Within HSE06-D3(BJ)//r2SCAN+rVV10, a neutral Ge atom on Si's site in hydrogen-passivated silicon (001) 2×1 surface at −1.5% strain parallel to the surface (2.29 nm² cell) (remark: r2SCAN+rVV10 missed its lab check) is found to have a segregation energy from the ninth atomic layer to the top atomic layer (negative if favourable) of 0.08 eV, a segregation energy from the ninth atomic layer to the second atomic layer (negative if favourable) of -0.01 eV, a segregation energy from the ninth atomic layer to the third atomic layer (between the dimer rows) (negative if favourable) of -0.03 eV, a segregation energy from the ninth atomic layer to the third atomic layer (under a dimer row) (negative if favourable) of 0.03 eV, a segregation energy from the ninth atomic layer to the fourth atomic layer (between the dimer rows) (negative if favourable) of -0.03 eV and a segregation energy from the ninth atomic layer to the fourth atomic layer (under a dimer row) (negative if favourable) of 0.04 eV.
Within HSE06-D3(BJ)//r2SCAN+rVV10, a neutral Sn atom on Si's site in clean Si(001)-2×1, strained by −3.0% in its plane (2.22 nm² cell) (remark: r2SCAN+rVV10 missed its lab check) is found to have a segregation energy from the ninth atomic layer to the top atomic layer (negative if favourable) of -1.10 eV, a segregation energy from the ninth atomic layer to the second atomic layer (negative if favourable) of -0.27 eV, a segregation energy from the ninth atomic layer to the third atomic layer (between the dimer rows) (negative if favourable) of -0.27 eV, a segregation energy from the ninth atomic layer to the third atomic layer (under a dimer row) (negative if favourable) of -0.08 eV, a segregation energy from the ninth atomic layer to the fourth atomic layer (between the dimer rows) (negative if favourable) of -0.25 eV and a segregation energy from the ninth atomic layer to the fourth atomic layer (under a dimer row) (negative if favourable) of 0.13 eV.
A neutral P atom on Si's site in H-covered Si(001)-2×1, strained by −1.5% in its plane (2.29 nm² cell) was studied in r2SCAN+rVV10 (remark: this method missed its lab check), where its segregation energy from the ninth atomic layer to the top atomic layer (negative if favourable) equals 0.26 eV, its segregation energy from the ninth atomic layer to the second atomic layer (negative if favourable) equals 0.00 eV, its segregation energy from the ninth atomic layer to the third atomic layer (between the dimer rows) (negative if favourable) equals 0.28 eV, its segregation energy from the ninth atomic layer to the third atomic layer (under a dimer row) (negative if favourable) equals -0.11 eV, its segregation energy from the ninth atomic layer to the fourth atomic layer (between the dimer rows) (negative if favourable) equals 0.17 eV and its segregation energy from the ninth atomic layer to the fourth atomic layer (under a dimer row) (negative if favourable) equals -0.08 eV.
A neutral C atom on Si's site in clean Si(001)-2×1, strained by −1.5% in its plane (2.29 nm² cell) was studied in rev-vdW-DF2//r2SCAN+rVV10 (remark: r2SCAN+rVV10 missed its lab check), where its segregation energy from the ninth atomic layer to the top atomic layer (negative if favourable) equals -0.52 eV, its segregation energy from the ninth atomic layer to the second atomic layer (negative if favourable) equals -0.29 eV, its segregation energy from the ninth atomic layer to the third atomic layer (between the dimer rows) (negative if favourable) equals 0.32 eV, its segregation energy from the ninth atomic layer to the third atomic layer (under a dimer row) (negative if favourable) equals -0.64 eV, its segregation energy from the ninth atomic layer to the fourth atomic layer (between the dimer rows) (negative if favourable) equals 0.24 eV and its segregation energy from the ninth atomic layer to the fourth atomic layer (under a dimer row) (negative if favourable) equals -0.59 eV.
A neutral Ga atom on Si's site in 2×1-reconstructed clean Si(001) surface at −1.5% biaxial in-plane strain (2.29 nm² cell) was studied in RPBE//r2SCAN+rVV10 (remark: r2SCAN+rVV10 missed its lab check; may include the trapping of the dopant's carrier), where its segregation energy from the ninth atomic layer to the top atomic layer (negative if favourable) equals -0.97 eV, its segregation energy from the ninth atomic layer to the second atomic layer (negative if favourable) equals -0.34 eV, its segregation energy from the ninth atomic layer to the third atomic layer (between the dimer rows) (negative if favourable) equals -0.18 eV, its segregation energy from the ninth atomic layer to the third atomic layer (under a dimer row) (negative if favourable) equals -0.41 eV and its segregation energy from the ninth atomic layer to the sixth atomic layer (negative if favourable) equals -0.01 eV.